Pnma Pd3B(010) on Pmc21 AlGaN2(010) [wurtzite (10-10)], fit 4 by r2SCAN+rVV10 → shortest distance across the interface 2.08 Å, interfacial dipole shift -0.451 eV
Fm-3m TiC(100) on Pnma NiSi(111) by r2SCAN+rVV10 → shortest distance across the interface 1.82 Å
fcc lanthanum metal in Fm3̄m by r²SCAN → ρ 6.25 g cm⁻³, E_hull (compound itself excluded from the hull) 12 meV atom⁻¹, cohesive energy per atom 3.92 eV atom⁻¹, total density of states (TDOS) at EF 1.97 per eV per atom [expt.: density 6.166 g/cm³ (fcc); La (P63/mmc): cohesive energy 431 kJ/mol, or 4.467 eV per atom (heat of atomisation)]
monoclinic MoTe₂(001)/cubic SrS(100) by r2SCAN+rVV10 with HSE06 band edges (remark: this method failed a lab check: a barrier's change between two metals on one substrate) → n-type SBH 2.69 eV, p-type SBH 0.730 eV
Fm-3m ScSe(100) on Fm-3m Ir2P(100) by r2SCAN+rVV10 → work of separation 3.48 J m-2, shortest distance across the interface 2.74 Å, contact potential -2.19 eV
Fe9Co6B2 in I41/amd by r²SCAN → largest atomic magnetic moment 3.10 μ_B, magnetisation μ0M 2.30 T, unsigned degree of spin polarisation at EF 13 %, FM stabilisation energy against the most favourable competing order 6 meV per magnetic atom
orthorhombic YGe(010)/trigonal MgCl₂(0001) stack, lattice match 2 by r2SCAN+rVV10 (remark: this method failed a lab check: work of separation) → work of separation 0.247 J m-2
cubic CdF₂(111)/monoclinic Ag₂ZnSiS₄(010) stack by r2SCAN+rVV10 → work of separation 0.675 J m-2, shortest distance across the interface 1.98 Å, interfacial dipole shift -0.0480 eV